evGW0 run on lithium tetrachlorozincate (I-42m, no. 121) finished: computed band-gap energy = 8.29 eV
GW (G0W0 from r2SCAN) run on LiSrAs (P63/mmc, no. 194), start: r²SCAN finished: computed band-gap energy = 2.33 eV
DFT-HSE06 run on Ac3BiTe6 (R-3c) finished: computed band-gap energy = 1.40 eV
DFT-HSE06 run on Y2Tc3NiP4 (P-4m2, no. 115) finished: computed band-gap energy = 0.00 eV